First-principles data

[r²SCAN+rVV10] Hf2Zr2N3 (31-1) (C2/m, monoclinic): surface energy σ = 1.91 J/m^2